First-principles data

MACE-MPA-0 (machine-learned potential) run on hcp Pt [P63/mmc], Pd substituting for Pt, 1 in 36 finished: ΔE_sub = -0.10 eV
revPBE run on ordered GeS0.5Te0.5 [#8], (010) face, 8.1 Å thick (remark: doubtful: it includes the strain energy of another functional's geometry) finished: surface formation energy = 0.11 J/m²
DFT-PBEsol run on PbGe [#156], silver replacing lead (site 1 of 3), on 1 of 12 sublattice sites finished: ΔE_sub = 0.50 eV
HSE06@PBE run on CdMg5SSe2Te3 [#8] finished: calculated band gap Eg = 2.13 eV
SevenNet-l3i5+D3(BJ) (machine-learned potential) run on Sc2LuN3 [#12], barium replacing lutetium, on 1 of 5 sublattice sites finished: ΔE_sub = 6.70 eV
PBE+D3(BJ) run on SnNbS4 [#10] finished: mean layer spacing = 5.588 Å
optB88-vdW run on InY4N5 [#71], (010) face, 7.3 Å thick (remark: doubtful: it includes the strain energy of another functional's geometry) finished: surface formation energy = 1.18 J/m²
DFT-PBEsol run on orthorhombic PtSi [Pnma], (010) surface, 5.5 Å film finished: calculated band gap Eg = 0.00 eV [measured: bulk PtSi (B31, Pnma): band gap = 0 eV (a metal, no gap)]
DFT (LDA) run on ordered Ba0.5Sr0.5F2 [#166] finished: K0 = 79 GPa
DFT-PBEsol run on ordered Ge0.5SiSn0.5C [#8], (010) face, 3.4 Å thick finished: calculated smallest direct gap = 1.482 eV
vdW-DF-C09 run on antiperovskite Na3OCl, neutral lithium interstitial, relative to the pure elements, supercell of 40 atoms (remark: doubtful: it includes the strain energy of another functional's geometry) finished: E_form = 1.90 eV
RPBE run on Al3Cu2 [#164], neutral hydrogen interstitial, periodic cell with 30 atoms finished: density of electronic states g(E) within roughly 0.4 eV on either side of the Fermi level = 0.272 states/eV per atom
DFT-r2SCAN run on ordered Y3Sc0.5Al0.5N4 [#12], carbon replacing nitrogen (site 3 of 4), x_C = 12.5% finished: net magnetic moment of the simulation cell (spin only) = 1 μ_B, maximum atom-resolved spin moment = 0.317 μ_B
RPBE+D3 run on ordered GaP0.5Sb0.5 [#166], (11-20) face, 7.4 Å thick finished: calculated band gap Eg = 0.00 eV
DFT-PBEsol run on ordered Sn0.5Ge0.25Si0.25 [#115], cobalt replacing silicon, on 1 of 8 sublattice sites finished: net magnetic moment of the simulation cell (spin only) = 0.998 μ_B, maximum atom-resolved spin moment = 0.788 μ_B
PBE+D3(BJ) run on Ca3Ag3As2P [P-62m] finished: calculated band gap Eg = 0.00 eV
AM05 run on GeSi3 [R3m] finished: calculated smallest direct gap = 1.097 eV
HSE06@PBE run on 2H-MoTe2 [P63/mmc], sheet, 2 layers finished: calculated band gap Eg = 1.40 eV [measured: MoTe2 (P63/mmc): optical gap = 1.1 eV (monolayer, direct)]
DFT-PBE run on Ni2GeSi [P21] finished: a = 4.652 Å, lattice parameter b = 4.552 Å, unit-cell edge length c = 4.704 Å, ρ = 7.275 g/cm^3, average nearest-neighbor distance = 2.376 Å, cell angle beta (conventional cell) = 91.98 °
DFT-r2SCAN run on CuPt-ordered GaP0.5As0.5 [#160], (11-20) face, 11.8 Å thick finished: average nearest-neighbor distance = 2.366 Å, film thickness measured between the outermost atomic centers = 10.48 Å, shortest interatomic contact = 2.318 Å
rVV10 run on PbSeO3 [P21/m], sheet, 2 layers finished: ionisation energy = 6.03 eV
PET-OMat-S (machine-learned potential) run on Ru3NiSi8 [#221] (remark: doubtful: the cell and its end members may not have kept one structure) finished: mixing enthalpy with respect to Fm-3m NiSi2 and Fm-3m RuSi2 = -19.09 meV per atom
optB88-vdW run on 2H-SnS2 [P-3m1], sheet, 2 layers finished: electron affinity (EA) = 5.54 eV [measured: SnS2 (P-3m1): electron affinity = 4.16 eV (single crystal, 300 K, slight surface contamination, possible band bending, XPS and IPES)]
DFT-PBE run on FeNi [#166], (11-20) face, 6.3 Å thick finished: surface formation energy = 2.22 J/m²